DFT results

With r2SCAN + transition-state theory, we obtain for interstitial H in amorphous Ga-Zn-O with an Ga/Zn atomic ratio of 1/5 (independent structural model 7 with 150 atoms) (remark: a learned potential made the glass; the activation energy is too high, to judge by measurements) a log10 of the Arrhenius prefactor of the diffusivity in cm²/s for charge +1 between 100 and 400 °C of -0.9. Calculations on interstitial hydrogen in amorphous indium gallium zinc oxide (In:Ga:Zn = 1:3:6) (independent structural model 4 with 154 atoms) with r2SCAN + transition-state theory (remark: a learned potential made the glass; the activation energy is too high, to judge by measurements) yield a log10 of the Arrhenius prefactor of the diffusivity in cm²/s for charge +1 between 100 and 400 °C of -1.9. With r2SCAN + transition-state theory, we obtain for interstitial H in amorphous InGaZnO4 of low density (4.75 g/cm³) (168-atom sample no. 6) (remark: a learned potential made the glass; the activation energy is too high, to judge by measurements) a log10 of the Arrhenius prefactor of the diffusivity in cm²/s for charge +1 between 100 and 400 °C of -2.0. Calculations on oxygen vacancy in 4:2:3 amorphous In-Ga-Zn oxide (In:Ga:Zn cation ratio) (independent structural model 1 with 168 atoms) with HISS + transition-state theory with r2SCAN prefactors (remark: a learned potential made the glass; not checked against measurements) yield a log10 of the Arrhenius prefactor of the diffusivity in cm²/s for charge +2 between 100 and 400 °C of 0.0. Calculations on oxygen vacancy in 10:1:1 amorphous In-Ga-Zn oxide (In:Ga:Zn cation ratio) (independent structural model 3 with 177 atoms) with DD-PBE0 + transition-state theory with r2SCAN prefactors (remark: a learned potential made the glass; not checked against measurements; corrected for the glass's own relaxation) yield a log10 of the Arrhenius prefactor of the diffusivity in cm²/s for charge +2 between 100 and 400 °C of -0.8. Calculations on interstitial hydrogen in amorphous indium gallium zinc oxide (In:Ga:Zn = 2:1:1) (independent structural model 8 with 171 atoms) with DD-PBE0 + transition-state theory with r2SCAN prefactors (remark: a learned potential made the glass; the activation energy is too high, to judge by measurements) yield a log10 of the Arrhenius prefactor of the diffusivity in cm²/s for charge +1 between 100 and 400 °C of -2.1. Calculations on interstitial hydrogen in amorphous indium gallium zinc oxide (In:Ga:Zn = 3:2:1) (independent structural model 5 with 174 atoms) with HISS + transition-state theory with r2SCAN prefactors (remark: a learned potential made the glass; the activation energy is too high, to judge by measurements) yield a log10 of the Arrhenius prefactor of the diffusivity in cm²/s for charge +1 between 100 and 400 °C of -1.7. Calculations on interstitial H in amorphous In-Ga oxide (In:Ga = 3:1) (180-atom sample no. 4) with r2SCAN + transition-state theory (remark: a learned potential made the glass; the activation energy is too high, to judge by measurements; corrected for the glass's own relaxation) yield a log10 of the Arrhenius prefactor of the diffusivity in cm²/s for charge +1 between 100 and 400 °C of -1.8.